Relaxed structures from a DFT study of these cases:
- an O vacancy with added NH near the interface of Al2O3 on Si(001)
- an O vacancy near the interface of Al2O3 on Si(001)

They can include metastable forms and reference structures, such as a clean host or a free molecule. Learned potentials proposed many of the starting structures, and made any amorphous part.

A periodic cell (Al54H5NO92Si104, charge -1, net moment 1 μB), relaxed in r2SCAN:
256
Lattice="10.8885 0 0 0 10.8885 0 0.0498 0.3116 31.9149" pbc="T T T"
O 1.447 4.244 0.035
O 4.03 7.089 0.11
Si 0.233 5.296 0.535
Si 5.103 5.919 0.543
Si 5.999 10.429 0.504
Si 8.363 2.579 0.56
Si 10.692 0.439 0.695
Si 2.557 3.191 0.707
Si 3.04 8.251 0.724
Si 7.731 8.763 0.65
Si 1.379 6.961 1.818
Si 6.862 1.336 1.852
Si 9.56 4.166 1.883
Si 6.799 6.972 1.851
Si 9.489 9.696 1.894
Si 1.426 1.551 1.969
Si 4.101 4.341 1.994
Si 4.307 9.678 2.01
Si 2.838 0.155 3.243
Si 5.511 2.838 3.163
Si 8.2 5.59 3.173
Si 0.031 8.313 3.185
Si 10.89 2.857 3.332
Si 2.704 5.66 3.323
Si 8.203 0.137 3.361
Si 5.537 8.268 3.384
Si 4.152 1.536 4.612
Si 6.853 4.215 4.556
Si 9.554 6.957 4.574
Si 1.414 9.674 4.563
Si 9.562 1.502 4.696
Si 1.378 4.248 4.655
Si 4.102 6.959 4.688
Si 6.877 9.64 4.719
Si 0.07 0.127 5.971
Si 5.486 0.157 5.997
Si 2.767 2.874 5.973
Si 8.19 2.89 5.989
Si 0.017 5.614 5.981
Si 5.489 5.56 5.957
Si 2.745 8.338 5.99
Si 8.243 8.281 6.022
Si 1.411 1.499 7.341
Si 4.13 4.225 7.331
Si 6.844 6.919 7.345
Si 1.395 6.966 7.349
Si 9.605 9.668 7.347
Si 6.849 1.516 7.36
Si 9.557 4.245 7.351
Si 4.109 9.683 7.354
Si 2.752 0.141 8.713
Si 8.235 0.144 8.69
Si 0.033 2.86 8.687
Si 5.477 2.877 8.692
Si 2.775 5.59 8.679
Si 8.206 5.59 8.716
Si 0.054 8.325 8.709
Si 5.481 8.302 8.686
Si 4.123 1.508 10.036
Si 1.403 4.229 10.033
Si 6.868 9.661 10.039
Si 9.572 1.503 10.09
Si 6.847 4.218 10.062
Si 4.133 6.935 10.067
Si 9.565 6.985 10.051
Si 1.39 9.673 10.094
Si 5.523 0.173 11.355
Si 2.748 2.844 11.373
Si 8.174 2.851 11.433
Si 0.044 5.618 11.359
Si 5.534 5.597 11.425
Si 2.754 8.286 11.409
Si 8.21 8.317 11.432
Si 0.029 0.139 11.471
Si 4.16 4.169 12.689
Si 9.537 4.295 12.694
Si 4.177 9.678 12.656
Si 1.419 1.512 12.797
Si 6.827 1.478 12.833
Si 1.376 6.931 12.782
Si 6.908 6.94 12.833
Si 9.514 9.682 12.852
Si 10.867 2.95 14.008
Si 2.818 5.514 13.995
Si 2.862 10.985 14.049
Si 5.515 8.381 14.05
Si 5.445 2.852 14.159
Si 8.271 5.563 14.221
Si 10.872 8.274 14.158
Si 8.139 0.147 14.274
Si 4.144 6.963 15.252
Si 1.442 4.187 15.354
Si 1.434 9.673 15.358
Si 9.516 1.705 15.475
Si 6.818 4.189 15.532
Si 4.104 1.461 15.559
Si 9.589 6.942 15.683
Si 6.713 9.629 15.671
Si 0.456 0.615 16.389
Si 2.157 2.28 16.554
Si 5.682 5.9 16.64
Si 2.667 8.136 16.603
Si 0.516 5.805 16.743
Si 7.974 2.755 17.034
Si 7.952 8.095 17.022
Si 5.564 0.377 17.09
H 7.859 0.501 17.182
O 1.574 7.012 17.17
O 6.839 6.894 17.327
N 7.146 1.175 17.47
H 0.129 0.331 17.821
H 4.878 5.356 17.753
O 3.583 8.723 17.79
O 2.182 2.362 18.227
O 0.424 5.042 18.199
O 8.491 8.789 18.384
O 8.273 3.39 18.473
O 5.138 0.417 18.738
Al 1.063 3.631 19.229
Al 1.6 0.86 19.264
O 1.495 10.033 19.285
Al 7.025 0.879 19.422
Al 3.718 8.281 19.448
O 2.504 4.677 19.584
O 5.416 7.627 19.609
O 8.789 0.603 19.673
O 0.337 2.063 19.685
Al 1.158 6.054 19.727
O 5.428 4.703 19.832
O 7.923 5.627 19.871
Al 8.645 9.633 19.947
Al 6.26 6.171 20.02
O 2.244 7.478 20.007
Al 7.629 3.788 20.139
O 10.688 7.212 20.084
O 6.584 2.303 20.316
O 6.892 10.159 20.315
Al 4.412 0.223 20.41
Al 0.858 8.784 20.355
O 2.864 1.06 20.515
Al 9.84 1.614 20.65
Al 3.906 4.432 20.566
O 0.285 4.688 20.573
Al 9.128 6.636 20.707
O 4.265 9.413 20.703
O 10.175 9.619 20.821
Al 6.001 8.725 20.974
O 8.087 8.113 21.091
O 9.074 3.149 21.173
O 4.128 3.041 21.628
O 6.112 6.622 21.784
O 5.222 0.737 21.92
O 3.41 5.501 22
O 10.626 0.936 22.059
Al 2.8 1.916 22.059
Al 5.849 2.505 22.058
O 6.928 4.061 22.06
Al 10.441 4.435 22.14
O 1.386 9.214 22.12
O 9.09 5.699 22.241
O 1.514 3.124 22.383
Al 10.654 10.038 22.523
Al 4.657 6.468 22.747
O 6.209 9.143 22.741
O 7.365 1.673 22.909
Al 8.211 8.449 22.89
Al 6.663 10.937 22.908
Al 8.323 3.125 22.976
Al 2.176 4.652 22.972
O 0.722 5.609 23.061
Al 7.224 5.582 23.095
O 9.999 8.31 23.193
O 2.182 0.906 23.348
O 3.985 7.963 23.269
O 8.346 10.22 23.261
Al 2.432 8.767 23.416
Al 0.428 1.817 23.525
O 10.067 3.174 23.457
O 5.293 2.735 23.971
O 5.487 5.576 23.989
Al 10.905 6.992 23.952
O 7.654 7.155 23.961
O 7.949 4.355 24.314
Al 4.985 9.181 24.28
O 10.753 10.821 24.256
O 2.994 4.128 24.423
O 5.733 10.833 24.505
O 1.468 7.841 24.582
Al 4.753 4.21 24.708
O 3.205 9.761 24.73
Al 9.135 10.487 24.843
Al 2.152 0.451 25.099
Al 5.079 1.43 25.096
O 1.042 2.064 25.31
O 10.251 6.161 25.364
Al 8.871 5.063 25.598
Al 7.401 7.681 25.649
O 3.452 1.582 25.717
O 5.713 8.294 25.652
O 8.553 9.05 25.709
Al 2.317 3.174 25.86
O 8.558 0.615 26.191
Al 2.005 8.444 26.203
O 7.72 6.1 26.449
O 1.441 10.226 26.445
O 4.488 4.346 26.488
O 1.85 4.926 26.535
O 5.88 2.024 26.57
O 9.873 4.224 26.817
O 3.473 7.441 26.766
Al 0.284 5.747 26.917
Al 3.387 5.706 27.069
Al 7.359 1.378 27.186
O 0.803 7.524 27.185
Al 5.188 8.114 27.424
Al 8.228 9.757 27.371
O 2.728 2.906 27.748
Al 4.724 2.868 27.683
O 7.252 8.291 27.689
Al 0.412 10.863 27.755
Al 9.678 2.982 28.005
O 9.938 9.725 27.962
O 7.965 2.655 28.185
Al 7.617 6.591 28.177
O 7.052 10.893 28.221
O 10.615 1.519 28.346
O 5.655 6.545 28.269
O 4.684 9.433 28.38
O 9.442 6.886 28.529
Al 10.644 8.134 28.486
O 0.522 5.228 28.683
O 4.429 1.358 28.777
Al 1.908 4.197 28.909
O 3.316 5.285 28.853
O 1.801 10.942 28.941
Al 2.699 1.546 28.958
O 5.601 3.782 28.958
Al 5.453 10.758 29.13
O 7.962 5.228 29.3
Al 5.002 5.405 29.427
Al 7.282 3.641 29.541
Al 9.817 5.412 29.626
O 9.911 3.52 29.69
O 1.642 2.689 29.908
O 0.57 8.586 29.884
Al 10.844 2.074 30.202
Al 1.405 9.944 30.388
O 5.703 10.921 30.845
O 0.394 0.427 31.041
O 5.527 5.556 31.042
O 7.538 3.159 31.158
O 10.3 6.021 31.17
H 8.197 8.7 31.177
H 3.424 2.882 31.539
O 2.631 9.611 31.501
O 9.784 1.985 31.884

A periodic cell (Al54H5NO92Si104, charge -1, net moment 1 μB), relaxed in r2SCAN:
256
Lattice="10.8885 0 0 0 10.8885 0 0.0498 0.3116 31.9149" pbc="T T T"
O 1.434 4.234 0.053
O 4.028 7.096 0.111
Si 8.363 2.582 0.549
Si 0.225 5.291 0.535
Si 5.099 5.921 0.532
Si 5.997 10.427 0.499
Si 7.73 8.76 0.644
Si 10.693 0.446 0.677
Si 2.553 3.183 0.701
Si 3.033 8.256 0.719
Si 6.863 1.336 1.843
Si 1.376 6.96 1.81
Si 6.798 6.97 1.845
Si 9.556 4.162 1.886
Si 9.492 9.697 1.879
Si 1.425 1.546 1.966
Si 4.101 4.338 1.98
Si 4.305 9.677 2.007
Si 2.836 0.154 3.244
Si 5.512 2.838 3.155
Si 8.198 5.589 3.173
Si 0.03 8.314 3.177
Si 8.205 0.135 3.35
Si 10.892 2.852 3.333
Si 2.705 5.658 3.313
Si 5.538 8.266 3.38
Si 4.154 1.538 4.606
Si 6.852 4.212 4.554
Si 9.555 6.957 4.57
Si 1.412 9.669 4.561
Si 9.563 1.494 4.692
Si 1.384 4.247 4.65
Si 4.103 6.953 4.681
Si 6.881 9.64 4.712
Si 0.066 0.117 5.98
Si 5.49 0.157 5.996
Si 2.774 2.878 5.978
Si 8.193 2.886 5.989
Si 0.021 5.612 5.98
Si 5.488 5.556 5.962
Si 2.746 8.333 5.99
Si 8.245 8.282 6.025
Si 1.415 1.497 7.335
Si 9.562 4.241 7.348
Si 6.846 6.917 7.346
Si 6.853 1.514 7.364
Si 4.138 4.223 7.35
Si 1.399 6.962 7.353
Si 4.113 9.681 7.351
Si 9.604 9.657 7.367
Si 2.758 0.143 8.715
Si 8.229 0.141 8.713
Si 0.039 2.855 8.693
Si 5.492 2.875 8.72
Si 2.778 5.594 8.701
Si 8.21 5.582 8.723
Si 0.058 8.31 8.737
Si 5.485 8.302 8.695
Si 1.407 4.219 10.042
Si 4.13 1.5 10.051
Si 9.578 1.503 10.1
Si 6.87 4.218 10.092
Si 4.14 6.947 10.086
Si 9.567 6.957 10.078
Si 1.399 9.681 10.102
Si 6.856 9.658 10.062
Si 5.507 0.162 11.401
Si 2.76 2.845 11.394
Si 0.036 5.57 11.399
Si 5.541 5.601 11.445
Si 2.77 8.318 11.438
Si 0.029 0.134 11.489
Si 8.208 2.85 11.478
Si 8.213 8.312 11.452
Si 4.179 4.168 12.709
Si 1.417 1.516 12.809
Si 6.844 1.468 12.845
Si 9.585 4.238 12.806
Si 1.377 6.934 12.753
Si 4.162 9.699 12.752
Si 6.907 6.947 12.857
Si 9.513 9.68 12.871
Si 2.828 5.552 13.973
Si 2.814 0.155 14.132
Si 5.543 8.402 14.12
Si 0.032 2.866 14.16
Si 5.482 2.853 14.177
Si 10.876 8.251 14.155
Si 8.268 5.557 14.251
Si 8.144 11.027 14.308
Si 4.154 6.954 15.267
Si 1.503 4.247 15.373
Si 1.417 9.648 15.374
Si 4.132 1.492 15.588
Si 9.517 1.613 15.59
Si 6.862 4.163 15.57
Si 9.574 6.953 15.697
Si 6.728 9.677 15.744
Si 5.678 5.859 16.646
Si 2.67 8.122 16.613
Si 10.857 10.927 16.639
Si 0.501 5.826 16.745
Si 2.913 3.034 16.785
Si 5.605 0.45 17.123
Si 7.95 2.667 17.101
Si 7.927 8.092 17.056
O 1.552 7.03 17.18
O 6.826 6.876 17.299
H 0.868 0.891 17.448
N 6.988 1.335 17.527
H 10.058 10.073 17.531
H 4.873 5.343 17.768
O 3.578 8.701 17.8
O 2.174 2.455 18.158
O 0.403 5.058 18.194
O 8.374 3.375 18.488
O 8.44 8.685 18.468
O 5.062 0.327 18.719
Al 1.626 0.871 19.183
Al 1.03 3.647 19.215
O 1.435 10.05 19.242
Al 7.044 0.915 19.36
Al 3.73 8.27 19.457
O 0.357 2.055 19.644
O 2.482 4.692 19.581
O 5.43 7.627 19.61
O 8.8 0.6 19.663
Al 1.148 6.065 19.732
O 5.389 4.715 19.822
O 7.914 5.619 19.865
Al 6.251 6.157 20.027
O 2.236 7.491 20.005
Al 8.623 9.649 19.956
Al 7.675 3.77 20.121
O 10.678 7.218 20.081
O 6.6 2.307 20.323
Al 0.844 8.798 20.336
O 6.881 10.194 20.326
Al 4.422 0.202 20.392
O 2.87 1.057 20.464
Al 9.862 1.608 20.622
Al 3.883 4.438 20.565
O 0.272 4.689 20.567
Al 9.107 6.653 20.691
O 4.259 9.396 20.726
O 10.157 9.612 20.826
Al 6.013 8.732 20.966
O 8.061 8.12 21.105
O 9.096 3.142 21.179
O 4.119 3.042 21.616
O 6.11 6.605 21.788
O 5.199 0.744 21.918
O 10.632 0.937 22.045
Al 2.805 1.894 22.024
Al 5.848 2.509 22.035
O 3.397 5.501 22.005
O 6.936 4.059 22.059
Al 10.418 4.438 22.129
O 1.381 9.217 22.105
O 9.082 5.711 22.231
O 1.521 3.109 22.378
Al 10.652 10.04 22.514
Al 4.652 6.465 22.744
O 6.204 9.14 22.742
O 7.354 1.672 22.915
Al 8.205 8.452 22.893
Al 6.652 10.938 22.888
Al 8.318 3.117 22.976
Al 2.166 4.642 22.969
O 0.711 5.599 23.053
Al 7.222 5.581 23.085
O 9.994 8.313 23.195
O 2.185 0.894 23.326
O 3.982 7.958 23.271
O 8.337 10.222 23.262
Al 2.428 8.761 23.397
Al 0.434 1.826 23.499
O 10.066 3.178 23.458
Al 10.899 6.989 23.936
O 5.282 2.743 23.962
O 5.483 5.583 23.993
O 7.654 7.154 23.961
O 10.756 10.817 24.248
O 7.947 4.356 24.313
Al 4.983 9.177 24.27
O 2.981 4.147 24.436
O 5.724 10.831 24.495
O 1.466 7.832 24.566
Al 4.748 4.214 24.7
O 3.191 9.745 24.732
Al 9.137 10.484 24.835
Al 2.142 0.442 25.074
Al 5.073 1.43 25.075
O 1.04 2.06 25.293
O 10.256 6.162 25.359
Al 8.871 5.07 25.588
Al 7.401 7.684 25.642
O 3.446 1.572 25.693
O 5.715 8.301 25.652
O 8.559 9.049 25.712
Al 2.322 3.153 25.843
O 8.563 0.609 26.193
Al 2.011 8.452 26.177
O 1.436 10.229 26.436
O 4.502 4.349 26.483
O 7.728 6.109 26.451
O 5.875 2.017 26.558
O 1.851 4.903 26.587
O 9.871 4.233 26.814
O 3.475 7.443 26.754
Al 0.281 5.759 26.912
Al 3.405 5.711 27.056
Al 7.355 1.376 27.173
O 0.807 7.533 27.176
Al 5.19 8.121 27.418
Al 8.232 9.761 27.367
O 2.75 2.888 27.722
Al 4.733 2.87 27.672
O 7.249 8.302 27.696
Al 0.411 10.872 27.737
Al 9.671 2.986 27.991
O 9.942 9.734 27.968
O 7.96 2.656 28.174
Al 7.618 6.602 28.174
O 7.054 10.898 28.221
O 10.617 1.53 28.332
O 5.656 6.549 28.263
O 4.681 9.431 28.386
O 9.438 6.904 28.54
Al 10.652 8.142 28.48
O 0.51 5.246 28.685
O 4.437 1.361 28.782
Al 1.905 4.207 28.819
O 3.322 5.285 28.839
Al 2.707 1.552 28.946
O 1.801 10.951 28.932
O 5.606 3.782 28.954
Al 5.456 10.759 29.122
O 7.96 5.235 29.297
Al 5.003 5.404 29.413
Al 7.288 3.644 29.53
Al 9.814 5.421 29.62
O 9.9 3.523 29.681
O 1.645 2.715 29.872
O 0.574 8.586 29.888
Al 10.856 2.09 30.174
Al 1.407 9.951 30.373
O 5.703 10.916 30.844
O 0.4 0.443 31.028
O 5.522 5.561 31.033
O 7.533 3.167 31.155
O 10.285 6.015 31.178
H 8.193 8.695 31.172
H 3.409 2.866 31.532
O 2.621 9.624 31.507
O 9.784 1.992 31.882

A periodic cell (Al54H5NO92Si104, charge -2), relaxed in r2SCAN:
256
Lattice="10.8885 0 0 0 10.8885 0 0.0498 0.3116 31.9149" pbc="T T T"
O 1.426 4.235 0.057
O 4.028 7.101 0.104
Si 8.364 2.588 0.544
Si 0.222 5.297 0.537
Si 5.101 5.927 0.529
Si 6 10.431 0.499
Si 7.732 8.765 0.644
Si 10.696 0.456 0.672
Si 2.549 3.187 0.701
Si 3.035 8.261 0.716
Si 6.866 1.341 1.839
Si 1.377 6.965 1.809
Si 6.799 6.975 1.844
Si 9.553 4.167 1.885
Si 9.497 9.705 1.874
Si 1.425 1.55 1.968
Si 4.103 4.341 1.976
Si 4.307 9.679 2.006
Si 2.837 0.155 3.244
Si 5.513 2.842 3.154
Si 8.197 5.593 3.174
Si 0.032 8.319 3.176
Si 8.208 0.14 3.348
Si 10.89 2.857 3.333
Si 2.707 5.661 3.311
Si 5.539 8.269 3.381
Si 4.156 1.54 4.604
Si 6.852 4.215 4.556
Si 1.384 4.251 4.649
Si 9.557 6.962 4.569
Si 1.414 9.672 4.563
Si 9.565 1.497 4.694
Si 4.105 6.955 4.682
Si 6.884 9.644 4.711
Si 0.068 0.12 5.983
Si 5.493 0.16 5.997
Si 2.774 2.879 5.974
Si 8.194 2.889 5.992
Si 0.023 5.616 5.981
Si 5.488 5.557 5.965
Si 2.749 8.335 5.993
Si 8.247 8.285 6.026
Si 1.418 1.499 7.338
Si 4.136 4.221 7.349
Si 6.849 6.919 7.347
Si 6.854 1.517 7.368
Si 9.565 4.245 7.351
Si 1.402 6.964 7.356
Si 4.117 9.684 7.354
Si 9.607 9.66 7.37
Si 2.762 0.146 8.72
Si 8.233 0.144 8.717
Si 0.042 2.858 8.697
Si 5.491 2.877 8.723
Si 2.78 5.59 8.702
Si 8.212 5.586 8.726
Si 0.062 8.313 8.741
Si 5.488 8.304 8.698
Si 4.132 1.503 10.061
Si 9.58 1.507 10.107
Si 1.41 4.22 10.051
Si 6.87 4.22 10.091
Si 4.144 6.941 10.082
Si 9.571 6.959 10.082
Si 1.405 9.681 10.107
Si 6.859 9.662 10.067
Si 5.511 0.162 11.412
Si 2.765 2.848 11.408
Si 0.036 5.572 11.408
Si 5.542 5.599 11.448
Si 2.778 8.31 11.435
Si 0.04 0.142 11.494
Si 8.207 2.857 11.482
Si 8.218 8.315 11.455
Si 4.183 4.172 12.725
Si 1.424 1.517 12.825
Si 9.586 4.237 12.815
Si 1.389 6.929 12.758
Si 4.163 9.69 12.752
Si 6.84 1.483 12.855
Si 6.912 6.947 12.858
Si 9.52 9.687 12.87
Si 2.82 5.542 13.994
Si 2.846 0.162 14.138
Si 10.887 8.255 14.148
Si 5.551 8.399 14.123
Si 5.464 2.843 14.203
Si 0.06 2.9 14.172
Si 8.158 0.155 14.305
Si 8.266 5.558 14.26
Si 4.165 6.944 15.271
Si 1.594 4.172 15.422
Si 1.43 9.655 15.358
Si 4.062 1.544 15.626
Si 9.535 1.636 15.579
Si 6.841 4.175 15.583
Si 9.606 6.946 15.69
Si 6.741 9.695 15.731
Si 2.68 8.127 16.599
Si 10.9 10.968 16.627
Si 0.55 5.798 16.715
Si 5.698 5.888 16.679
Si 3.143 3.219 16.952
Si 7.97 8.125 17.034
Si 5.595 0.477 17.093
Si 7.95 2.678 17.087
O 1.568 7.032 17.17
O 6.872 6.914 17.278
H 0.945 0.944 17.394
N 6.993 1.342 17.509
H 10.111 10.14 17.554
O 3.578 8.719 17.793
H 4.94 5.455 17.858
O 2.199 2.487 18.2
O 0.421 5.074 18.191
O 8.366 3.38 18.485
O 8.462 8.718 18.458
O 5.1 0.332 18.725
Al 1.647 0.915 19.148
Al 1.056 3.653 19.195
O 1.438 10.088 19.238
Al 7.028 0.919 19.338
Al 3.732 8.283 19.445
O 0.358 2.069 19.65
O 2.484 4.728 19.613
O 5.434 7.635 19.605
O 8.792 0.615 19.658
Al 1.146 6.079 19.712
O 5.422 4.703 19.855
O 7.92 5.628 19.859
Al 8.631 9.671 19.946
Al 6.258 6.167 20.008
O 2.234 7.513 19.997
Al 7.66 3.776 20.105
O 10.682 7.238 20.075
O 6.601 2.304 20.327
Al 0.85 8.823 20.315
Al 4.429 0.207 20.382
O 6.891 10.206 20.352
O 2.88 1.056 20.463
Al 9.861 1.621 20.61
Al 3.895 4.442 20.56
O 0.266 4.702 20.558
Al 9.115 6.663 20.674
O 4.266 9.4 20.724
O 10.161 9.629 20.825
Al 6.019 8.738 20.959
O 8.069 8.127 21.097
O 9.089 3.153 21.178
O 4.12 3.05 21.622
O 6.12 6.615 21.781
O 5.194 0.75 21.923
Al 2.813 1.892 22.013
Al 5.85 2.513 22.027
O 3.411 5.507 22.012
O 10.614 0.953 22.053
O 6.936 4.064 22.067
Al 10.41 4.45 22.109
O 1.386 9.23 22.099
O 9.082 5.729 22.226
O 1.529 3.109 22.382
Al 10.662 10.053 22.506
Al 4.665 6.476 22.736
O 6.207 9.142 22.742
O 7.354 1.677 22.922
Al 8.214 8.458 22.878
Al 6.656 10.941 22.871
Al 8.32 3.123 22.966
Al 2.17 4.649 22.955
O 0.713 5.603 23.046
Al 7.231 5.59 23.071
O 9.999 8.324 23.194
O 2.183 0.897 23.318
O 3.988 7.965 23.269
O 8.338 10.225 23.266
Al 2.43 8.763 23.385
Al 0.441 1.854 23.479
O 10.068 3.198 23.453
Al 10.903 6.993 23.922
O 5.28 2.754 23.964
O 5.491 5.6 23.995
O 7.663 7.163 23.955
O 7.951 4.366 24.311
Al 4.989 9.183 24.261
O 10.771 10.81 24.252
O 2.979 4.166 24.439
O 5.721 10.835 24.489
O 1.471 7.83 24.557
Al 4.751 4.229 24.689
O 3.182 9.74 24.738
Al 9.147 10.482 24.83
Al 2.123 0.443 25.06
Al 5.069 1.434 25.063
O 1.034 2.071 25.285
O 10.266 6.171 25.353
Al 8.878 5.081 25.579
Al 7.408 7.693 25.628
O 5.724 8.312 25.65
O 3.438 1.569 25.676
O 8.569 9.05 25.718
Al 2.33 3.148 25.829
O 8.566 0.609 26.19
Al 2.021 8.467 26.159
O 7.739 6.125 26.448
O 1.435 10.238 26.438
O 4.515 4.361 26.477
O 5.871 2.015 26.553
O 1.858 4.9 26.612
O 3.482 7.452 26.747
O 9.876 4.246 26.81
Al 0.286 5.774 26.905
Al 3.422 5.721 27.048
Al 7.356 1.382 27.162
O 0.814 7.546 27.167
Al 5.2 8.133 27.414
Al 8.237 9.771 27.366
O 2.769 2.888 27.706
Al 4.742 2.88 27.666
O 7.248 8.318 27.706
Al 0.415 10.883 27.736
Al 9.672 2.996 27.982
O 9.946 9.747 27.971
O 7.962 2.667 28.16
Al 7.624 6.618 28.17
O 7.059 10.911 28.221
O 10.619 1.541 28.326
O 5.659 6.558 28.257
O 4.684 9.442 28.383
O 9.441 6.922 28.542
Al 10.661 8.154 28.473
O 0.508 5.266 28.682
O 4.446 1.372 28.785
Al 1.907 4.224 28.772
O 3.331 5.293 28.83
Al 2.716 1.566 28.941
O 5.614 3.792 28.948
O 1.808 10.967 28.929
Al 5.462 10.769 29.121
O 7.965 5.247 29.29
Al 5.008 5.413 29.408
Al 7.297 3.654 29.521
Al 9.817 5.435 29.616
O 9.899 3.534 29.672
O 1.646 2.738 29.846
O 0.586 8.599 29.879
Al 10.864 2.107 30.167
Al 1.415 9.965 30.369
O 5.707 10.918 30.843
O 0.41 0.46 31.022
O 5.527 5.57 31.028
O 7.537 3.173 31.146
O 10.285 6.023 31.177
H 8.192 8.7 31.17
H 3.397 2.867 31.526
O 2.625 9.631 31.504
O 9.788 2.003 31.874
